Crystal, Space group, Case, Theory, Remark, Result
V3C (110) surface, "Cmcm, orthorhombic", 8.4-Å-thick slab, optB88-vdW, -, work function Φ 3.41 eV
MoAlSb (100) surface, "I4mm, tetragonal", 5.2-Å-thick slab, DFT-HSE06, -, computed VBM–CBM gap 0.00 eV
La3AgSnSe7, "P6_3, hexagonal", "substitutional arsenic impurity at the selenium site (As(Se)) (site 2 of 3), on 1 of 14 sublattice sites", M08-SO, "doubtful: the run may have ended in a false, metastable or unconverged electronic or spin state", computed largest energy gap near the Fermi level 0.648 eV; computed energy separation between the highest filled and lowest empty states 0.000 eV; M_tot per cell 0.000 Bohr magnetons; maximum local spin moment 0.000 Bohr magnetons
hP16-WB3, -, "substitutional carbon impurity at the boron site (C(B)), on 1 of 36 sublattice sites", DFT-r2SCAN, -, lattice constant a 5.161 Å; cell length c 6.328 Å; mean dopant–neighbour distance over the 3 closest atoms 1.658 Å; relative change in mean atomic volume -0.294 %
La3TiAlS7, "P6_3, hexagonal", "substitutional selenium impurity at the sulfur site (Se(S)) (site 3 of 3), on 1 of 14 sublattice sites", DFT-PBEsol, -, substitution energy E_sub 0.41 eV
Zr4NiS8, "C2/m, monoclinic", -, DFT-PBEsol, -, frequency of the lowest Γ-point optical mode (negative values denote imaginary frequencies) 91.13 cm^-1
RuPtZnAl (110) surface, "F-43m, cubic", 17.0-Å-thick slab, DFT (LDA), doubtful, DOS near EF (about ±0.2 eV) 0.521 states/eV per atom
UIrSn, "P-62m, hexagonal", -, DFT-HSE06, -, DOS near EF (about ±0.4 eV) 0.275 states/eV per atom; spin polarization P close to the Fermi level 32.62 %; maximum local spin moment 1.995 Bohr magnetons
Ti6C3O2, C2/m, "(110) surface, 13.0 Å film", DFT-PBEsol, -, DOS near EF (about ±0.2 eV) 0.467 states/eV per atom
ZrIr2Pd, "P4/mmm, tetragonal", "neutral iridium-on-zirconium antisite defect (Ir(Zr)), 32-atom simulation cell", DFT-r2SCAN, -, mean outward NN displacement Δr around the defect -0.057 Å; largest host-atom relaxation distance 0.065 Å
La3Al2, "P4/mbm, tetragonal", "substitutional gallium impurity at the aluminum site (Ga(Al)), Ga doping level: 12.5%", rMS-RPBEl, -, DOS near EF (about ±0.4 eV) 1.200 states/eV per atom
RuFeIrSi, F-43m, -, DFT-PBEsol, -, elastic stiffness constant C12 212.2 GPa; elastic stiffness constant C44 118.8 GPa; maximum local spin moment 3.005 Bohr magnetons; Poisson's ratio (Voigt–Reuss–Hill average) 0.326; isotropic aggregate VP 5.818 km s⁻¹; S-wave velocity of the polycrystalline material 2.955 km s⁻¹
Cs2SnBrI3, Immm, "(100) surface, 5.8 Å film", AM05, doubtful: it includes the strain energy of another functional's geometry, surface energy 0.07 J/m^2
Hg4ZnSeTe4, "I-4, tetragonal", "substitutional aluminum impurity at the mercury site (Al(Hg)), on 1 of 12 sublattice sites", DFT-PBEsol, -, substitution energy E_sub -0.16 eV
YRu2CP (100) surface, "Cmcm, orthorhombic", 7.5-Å-thick slab, DFT-r2SCAN, -, DOS near EF (about ±0.2 eV) 0.661 states/eV per atom
Al2GaS3, "C2/m, monoclinic", -, TPSSh, -, computed VBM–CBM gap 2.45 eV
Mo3Ir, "Pm-3n, cubic", "substitutional rhodium impurity at the iridium site (Rh(Ir)), on 1 of 8 sublattice sites", DFT-PBEsol, -, DOS near EF (about ±0.4 eV) 1.082 states/eV per atom
Ta2NbWC2, "P3m1, trigonal", "neutral tantalum monovacancy (V(Ta)) (site 1 of 2), 24 atoms per supercell, pure elements as reference", r2SCAN+rVV10, -, formation energy E_f 5.38 eV
WNiSi, -, "(001)-cut slab, ~10 Å thick, indexed on the ordered crystal's axes", DFT-PBEsol, -, DOS near EF (about ±0.2 eV) 0.602 states/eV per atom
Cu2CdGeSe3Te, Cm, "Bi substituting for Te, 1 in 4", DFT-r2SCAN, -, lattice constant a 8.369 Å; b-axis length 8.263 Å; cell length c 7.015 Å; mean dopant–neighbour distance over the 4 closest atoms 2.710 Å; relative change in mean atomic volume 0.545 %
WZ AlAs, -, -, DFT-HSE06, -, hole effective mass (harmonic mean over directions) 0.317 m0; median of the optical transition energies 5.155 eV
ordered SnSe0.25S0.75, "Cm, monoclinic", -, rev-vdW-DF2, -, mass density 5.396 g cm⁻³; average nearest-neighbor distance 2.662 Å; lattice constant a 8.441 Å; b-axis length 8.236 Å; cell length c 6.220 Å; conventional unit-cell parameter β 112.3 degrees
Pt4CuGa (100) surface, "C2/m, monoclinic", 22.0-Å-thick slab, DFT-r2SCAN, -, average nearest-neighbor distance 2.610 Å; extent of the slab's atomic coordinates along the surface normal 19.95 Å; shortest interatomic distance 2.565 Å
Ca2Pt3NiSi4, "P-4m2, tetragonal", "neutral silicon monovacancy (V(Si)) (site 2 of 3), 30-atom simulation cell", DFT-PBEsol, -, DOS near EF (about ±0.4 eV) 0.533 states/eV per atom